{"formula": "MgYSc4", "sg": "P4/mmm", "case": "(110) surface, 9.4 Å film", "xc": "HSE03", "electronic DOS in a window of about ±0.2 eV centered on the Fermi energy [states/eV per atom]": 1.354}
{"formula": "CsGeSbBr6", "sg": "#149", "xc": "GGA-PBEsol", "shear modulus (VRH average) [GPa]": 3.66, "E_VRH [GPa]": 9.97, "single-crystal elastic constant C11 [GPa]": 20.17, "single-crystal elastic constant C12 [GPa]": 12.39, "single-crystal elastic constant C13 [GPa]": 9.13}